Simulation summary

With PBE0-D3(BJ)//ωB97X-D3(BJ), we obtain for the gas-phase EI fragmentation pathway CFBr2I + e⁻ → CFBr2 + I⁺ + 2e⁻ a thermochemical reaction threshold ΔE(0 K) of 12.15 eV.

Calculations on polar orthorhombic (Pca21) HfO2 with Mn on 9.38% of the cation sites and compensating vacancies on 4.69% of the O sites (zero external stress, one Hf29Mn3O61 SQS supercell, one domain, index 1 for the long axis and 3 for the polar axis, pointing along P relative to fluorite) with HSE06 hybrid DFT (remark: not checked against measurements; the polar phase is strongly distorted) yield an elastic modulus C44 of 68 GPa, an elastic modulus C55 of 40 GPa and an elastic modulus C66 of 59 GPa.

Calculations on CH3CH2OH* + Cl* -> CH3CH2O* + HCl* on Cu (111) with harmonic transition-state theory on optB88-vdW//rev-vdW-DF2 (remark: the same calculation in rev-vdW-DF2 missed its lab check on barriers; a lower minimum lies just before the saddle) yield a log10 k_fwd (s⁻¹ per site, unit coverages) at 200 °C of 2.7, a log10 k_fwd (s⁻¹ per site, unit coverages) at 300 °C of 4.5 and a log10 k_fwd (s⁻¹ per site, unit coverages) at 400 °C of 5.7.

With PBE0-D3(BJ)//ωB97X-D3(BJ), we obtain for the gas-phase dissociative ionization e⁻ + isoprene → CH3C(CH2)CCH2⁺ + H + 2 e⁻ (parent molecule: 2-methyl-1,3-butadiene) a thermochemical reaction threshold ΔE(0 K) of 11.43 eV.

With LAK + Boltzmann transport with a constant mean free path, we obtain for GeTa3 in No. 82 (r2SCAN-optimized geometry) (remark: the same calculation in r2SCAN missed its lab check) a single-band carrier concentration at 295 K from the absolute value of the mean R_H of 0.710 ×10²² cm⁻³ and a carrier Hall mobility normalised to a mean free path of 1 nm at 295 K of 2.61 cm²/(V s).

Calculations on gaseous InH2(NHMe) with PBE0-D3(BJ) yield a coordination bond length In-H, central atom to ligand of 1.712 Å, a coordination bond length In-N, central atom to ligand of 2.012 Å, an IAO partial charge of the central In atom of 0.69 e and a Bader charge of the central In atom of 1.23 e.

With PBE0-D3(BJ), we obtain for gaseous Ge(NMe2)(OiPr)3 an electric dipole moment of 0.63 D, a highest occupied molecular orbital eigenvalue, ε_HOMO of -6.43 eV, a calculated frontier orbital energy gap of 6.20 eV, a ZPE of 992.9 kJ/mol, a standard molar entropy at 298 K of 656 J/(mol K) and a strongest infrared absorption peak, harmonic wavenumber of 1009 cm-1.

Calculations on an F atom (bonded to Hf; F-Hf 1.94 Å; one of 2 alike) of intact adsorbed HfF4 on amorphous SiO2 with 4.1 Si-CH3 per nm² (coverage 0.69 per nm²) with r2SCAN+rVV10 (remark: one small patch, and a learned potential made the glass) yield a height above the topmost non-hydrogen atom of the adsorbate-free surface of 1.0 Å.

With r2SCAN meta-GGA, we obtain for Sn on Si's site next to interstitial H in diamond cubic Si in Fd-3m (charge -1, C3v symmetry) a length of the H–Si bond at the defect center in a supercell of 64 lattice sites with single-k-point sampling of 1.612 Å and a total spin moment m_spin of 0 μB.

Calculations on CHOH dissociation into CH and OH on the Ni-terminated (100) surface of δ-Ni2Si (lattice axes b < a < c) with r2SCAN+rVV10//rev-vdW-DF2 (remark: not checked against measurements) yield a reaction energy for separately adsorbed reactants and products of -0.92 eV.

With rev-vdW-DF2, we obtain for bilayer PtSe2 in antiparallel alignment as it slides from the AbC AcB to the AbC BaC configuration (out-of-plane pressure of 8 GPa, stacking labeled bottom to top, anions in uppercase) (remark: not checked against measurements; sensitive to the choice of valence shells) a Frenkel-Kontorova shear soliton energy of 1.626 eV/nm, a tensile domain wall energy (Frenkel-Kontorova model) of 2.707 eV/nm and a tensile domain wall width (Frenkel-Kontorova model) of 2.50 nm.

Calculations on layered hexagonal (held flat) AlN with Mg on 12.5% of the cation sites and Zr on 12.5% of the cation sites (stress-free, one quasi-random Al36Mg6Zr6N48 cell) with HSE06 on r2SCAN+rVV10 geometries (remark: this method missed its lab check) yield a calculated bandgap (counting any defect levels) of 2.61 eV.